We ran DFT-r2SCAN on Rh3B2 in R-3c and found that its width of hyperbolic range is 0.00 eV and its mean interband ε2 from 800 to 2500 nm is 48.

When Ga8AgPd2 in C2/m, #12 is calculated with DFT-r2SCAN, the width of hyperbolic range is 0.00 eV and the mean interband ε2 from 800 to 2500 nm is 69.

We ran DFT-r2SCAN on Pt2Nb3Ti4 in P-3m1, #164 and found that its width of hyperbolic range is 0.00 eV and its mean interband ε2 from 800 to 2500 nm is 60.

We ran DFT-r2SCAN on Au2Sn in I4/mmm and found that its width of hyperbolic range is 0.00 eV and its mean interband ε2 from 800 to 2500 nm is 33.

We ran DFT-r2SCAN on Rh5YSi2 in Immm, #71 and found that its width of hyperbolic range is 0.00 eV and its mean interband ε2 from 800 to 2500 nm is 46.

When Ag2MgLa8 in C2/m, #12 is calculated with DFT-r2SCAN, the width of hyperbolic range is 0.00 eV and the mean interband ε2 from 800 to 2500 nm is 53.

When In4LaSr in Imm2, #44 is calculated with DFT-r2SCAN, the width of hyperbolic range is 0.00 eV and the mean interband ε2 from 800 to 2500 nm is 35.

When AuPt2MgO6 in Cmmm, #65 is calculated with DFT-r2SCAN, the width of hyperbolic range is 0.30 eV and the mean interband ε2 from 800 to 2500 nm is 1.3.

When Zr2ScP in Cmcm, #63 is calculated with DFT-r2SCAN, the width of hyperbolic range is 0.00 eV and the mean interband ε2 from 800 to 2500 nm is 27.

When ordered Hf0.5Zr0.5Rh in Cmcm, #63 is calculated with DFT-r2SCAN, the width of hyperbolic range is 0.00 eV and the mean interband ε2 from 800 to 2500 nm is 35.

When ordered Sr0.25Ca0.75Zn in P4/mmm, #123 is calculated with DFT-r2SCAN, the width of hyperbolic range is 0.00 eV and the mean interband ε2 from 800 to 2500 nm is 17.

When Y2Mg3Ag9 in C222 is calculated with DFT-r2SCAN, the width of hyperbolic range is 0.00 eV and the mean interband ε2 from 800 to 2500 nm is 43.

When Ni5Mg7La in Imm2, #44 is calculated with DFT-r2SCAN, the width of hyperbolic range is 0.00 eV and the mean interband ε2 from 800 to 2500 nm is 45.

When Zn4CuMn in P4/mmm, #123 is calculated with DFT-r2SCAN, the width of hyperbolic range is 0.00 eV and the mean interband ε2 from 800 to 2500 nm is 27.

When La2NiAu3 in Pmm2 is calculated with DFT-r2SCAN, the width of hyperbolic range is 0.00 eV and the mean interband ε2 from 800 to 2500 nm is 31.

We ran DFT-r2SCAN on Ga4Zn3PtCa2 in P-4m2, #115 and found that its width of hyperbolic range is 0.00 eV and its mean interband ε2 from 800 to 2500 nm is 32.

When AlGa2Pd4Y in R-3m, #166 is calculated with DFT-r2SCAN, the width of hyperbolic range is 0.00 eV and the mean interband ε2 from 800 to 2500 nm is 32.

When ZnRh3 in C2/m, #12 is calculated with DFT-r2SCAN, the width of hyperbolic range is 0.00 eV and the mean interband ε2 from 800 to 2500 nm is 77.

We ran DFT-r2SCAN on Fe3Co4Rh in P4/mmm and found that its width of hyperbolic range is 0.00 eV and its mean interband ε2 from 800 to 2500 nm is 33.

When Au6BaSb4 in P-6, #174 is calculated with DFT-r2SCAN, the width of hyperbolic range is 0.00 eV and the mean interband ε2 from 800 to 2500 nm is 44.

When Al4Cu15Ge in P4/mmm, #123 is calculated with DFT-r2SCAN, the width of hyperbolic range is 0.00 eV and the mean interband ε2 from 800 to 2500 nm is 16.

When RhPd2Te6 in C2/m, #12 is calculated with r2SCAN+rVV10, the width of hyperbolic range is 0.00 eV and the mean interband ε2 from 800 to 2500 nm is 27.

When AlZn8 in I4/mmm, #139 is calculated with DFT-r2SCAN, the width of hyperbolic range is 0.34 eV and the mean interband ε2 from 800 to 2500 nm is 33.

When Y3CS2 in Immm, #71 is calculated with DFT-r2SCAN, the width of hyperbolic range is 0.01 eV and the mean interband ε2 from 800 to 2500 nm is 1.1.